orthorhombic Ni14CuAs (Amm2, no. 38) by r²SCAN => absolute value of eQV_zz/h at the arsenic nucleus 18.7 MHz, highest-frequency As NQR line 9.40 MHz
hexagonal Mg3Rh2AuIn3 (P-62m, no. 189) by r²SCAN => Im ε_inter at ħω = 0.5 eV 86, Im ε_inter at ħω = 0.75 eV 49, Im ε_inter at ħω = 1 eV 29, Im ε_inter at ħω = 1.25 eV 20, Im ε_inter at ħω = 1.5 eV 15, Im ε_inter at ħω = 2 eV 16